Computed values

zinc-doped AlSb (F-43m) with a dopant concentration of 2.7×10²⁰ atoms/cm³ (1.56% of the aluminum replaced), ordered neutral dopants, r2SCAN+rVV10 lattice parameters of the pristine host, spin-orbit coupling neglected; LAK on r2SCAN geometries (remark: the same calculation in HSE06 missed its lab check); theoretical doped-minus-undoped band gap difference using the host-like band edges -0.037 eV
GaAlAs2 (P-4m2) with Cd on 6.25% of the Al sites (6.8×10²⁰ cm⁻³), ordered alloy, periodic array of neutral dopants, at the undoped r2SCAN lattice, no spin-orbit coupling; DFT-r2SCAN (remark: the same calculation in HSE06 missed its lab check); theoretical doped-minus-undoped band gap difference using the host-like band edges -0.081 eV
antimony-doped InP (F-43m) with a dopant concentration of 3.1×10²⁰ atoms/cm³ (1.56% of the phosphorus replaced), ordered neutral dopants, r2SCAN+rVV10 lattice parameters of the pristine host, spin-orbit coupling neglected; DFT-r2SCAN (remark: the same calculation in HSE06 missed its lab check); theoretical doped-minus-undoped band gap difference using the host-like band edges -0.023 eV
2H polytype of MoS2 (P63/mmc) with chlorine replacing 6.25% of the sulfur (2.3×10²¹ dopant atoms per cm³), bulk layered crystal, periodic neutral dopants, undoped r2SCAN+rVV10 lattice, site symmetry 3m, no SOC; r2SCAN on r2SCAN+rVV10 geometries (remark: the same calculation in HSE06 missed its lab check; another form is close in energy, and other methods may prefer it; its carriers are neither clearly free nor bound); theoretical doped-minus-undoped band gap difference using the host-like band edges -0.087 eV
S-doped GaP (F-43m, 6.25% of P sites substituted, 1.5×10²¹ cm⁻³), periodic dopants in charge state q = 0, undoped lattice parameters from r2SCAN, w/o SOC; LAK on r2SCAN geometries (remark: the same calculation in HSE06 missed its lab check); theoretical doped-minus-undoped band gap difference using the host-like band edges 0.037 eV
carbon-doped BAs (F-43m) with a dopant concentration of 5.7×10²⁰ atoms/cm³ (1.56% of the arsenic replaced), periodic dopants in charge state q = 0, undoped lattice parameters from r2SCAN, w/o SOC; TASK on r2SCAN geometries (remark: the same calculation in HSE06 missed its lab check); theoretical doped-minus-undoped band gap difference using the host-like band edges -0.005 eV
HfS2:Br (space group P-3m1) with Br substituting 2.08% of S, [Br_S] = 6.2×10²⁰ cm⁻³, bulk layered compound, periodic impurities in the neutral charge state, lattice vectors from r2SCAN+rVV10 before doping, SOC off; r2SCAN on r2SCAN+rVV10 geometries (remark: the same calculation in HSE06 missed its lab check); theoretical doped-minus-undoped band gap difference using the host-like band edges 0.027 eV
GaAlAs2 (P-4m2) with Cd on 3.12% of the Ga sites (3.4×10²⁰ cm⁻³), ordered alloy, periodic array of neutral dopants, at the undoped r2SCAN lattice, no spin-orbit coupling; LAK on r2SCAN geometries (remark: the same calculation in HSE06 missed its lab check); theoretical doped-minus-undoped band gap difference using the host-like band edges -0.054 eV
carbon-doped AlP (F-43m) with a dopant concentration of 7.6×10²⁰ atoms/cm³ (3.12% of the phosphorus replaced), periodic dopants in charge state q = 0, undoped lattice parameters from r2SCAN, w/o SOC; TASK on r2SCAN geometries (remark: the same calculation in HSE06 missed its lab check); theoretical doped-minus-undoped band gap difference using the host-like band edges -0.014 eV
oxygen-doped cubic BN (space group F-43m), 3.12% N-site substitution, 2.7×10²¹ cm⁻³, periodic dopants in charge state q = 0, undoped lattice parameters from r2SCAN, w/o SOC; DFT-r2SCAN (remark: the same calculation in HSE06 missed its lab check); theoretical doped-minus-undoped band gap difference using the host-like band edges -0.013 eV
3C-SiC crystal (F-43m) with 1.5×10²¹ oxygen atoms per cubic centimeter incorporated on 3.12% of its carbon sites, non-SOC calculation, ordered array of charge-neutral dopants, undoped r2SCAN cell parameters, dopant point group 3m; HSE06 on r2SCAN geometries (remark: this method missed its lab check; another form is close in energy, and other methods may prefer it); theoretical doped-minus-undoped band gap difference using the host-like band edges -0.050 eV
γ-InSe (R3m) with 2 % of the Se atoms substituted by As, i.e. 3.4×10²⁰ As per cm³, bulk van der Waals crystal, ordered neutral dopants on the site next to 3 In in the layer's lower half along z, lattice fixed at undoped-host r2SCAN+rVV10 values, 3m site, without spin-orbit coupling; TASK on r2SCAN+rVV10 geometries (remark: the same calculation in HSE06 missed its lab check; another form is close in energy, and other methods may prefer it); theoretical doped-minus-undoped band gap difference using the host-like band edges -0.070 eV